[r²SCAN] rhombohedral Hg2S5Sn2Zn (R3m) (remark: doubtful: the gap is so narrow that the bands may be inverted): electron effective mass = 0.86 electron masses
[r²SCAN] rhombohedral LiSbTe2 (R-3m): electron effective mass = 0.18 electron masses
[SevenNet-0 (machine-learned potential)] monoclinic B2Ba2CaO6 (C2/m): formation energy = -2.90 eV per atom
[r²SCAN] trigonal Cd2S3Zn (P3m1) (remark: without LO-TO splitting): highest zone-center phonon = 327 cm⁻¹
[r²SCAN] Ti4Ni3Cu (Pmmm): density of states within about 0.2 eV of the Fermi level = 1.261 states/eV per atom
[PBEsol] rhombohedral BiBr6KNa2 (R3): calculated band gap = 3.59 eV
[HSE06] HfZrCu4 (F-43m): density of states within about 0.2 eV of the Fermi level = 0.587 states/eV per atom
[r²SCAN] Zn2PBr (I-42d): lowest optical phonon at the zone centre (negative if imaginary) = 43.17 cm⁻¹, mean electronic relative permittivity = 5.821, long-wavelength refractive index (mean over directions) = 2.413, birefringence (extraordinary less ordinary index) = 0.043
[HISS] orthorhombic Ag2YZr (Amm2): calculated band gap = 0.00 eV
[HSE06] Pt6Cd3Ag (Pm): density of states within about 0.4 eV of the Fermi level = 0.407 states/eV per atom, energy of mixing from Pt3Ag2 and Pt3Cd2 in the R-3m structure = -15.24 meV/atom
[PBEsol] tetragonal PtZn3 (P4/mmm): resistivity times mean free path, ρλ (mean over directions) = 9.428 10⁻¹⁶ Ω m², resistivity times mean free path, ρλ (in the basal plane) = 10.55 10⁻¹⁶ Ω m², resistivity times mean free path, ρλ (along c) = 7.776 10⁻¹⁶ Ω m², Poisson's ratio (Hill average) = 0.391, longitudinal speed of sound in a polycrystal = 3.723 km/s, transverse speed of sound in a polycrystal = 1.577 km/s
[HSE06] orthorhombic GeSc2Si (Amm2), +2.25% shear strain between [010] and [001]: lowest optical phonon at the zone centre (negative if imaginary) = 152.5 cm⁻¹
[mBEEF] CaIn3Pd4 (Im-3m): formation energy = -0.63 eV per atom
[PBEsol+DMFT] B19 TiAu (Pmma), -1% biaxial strain in the (100) plane: largest lasting moment of a d shell in the paramagnet = 0.556 μB, largest instantaneous moment of a d shell = 1.738 μB, mass enhancement of the quasiparticles = 1.604
[HSE06] tetragonal Ni2PdPt (P4/mmm), on the lattice of FePtNi2 (remark: without LO-TO splitting): highest zone-center phonon = 270 cm⁻¹
[PBEsol] TiTa2Ge2Si4 (C222): elastic Debye temperature = 538.2 K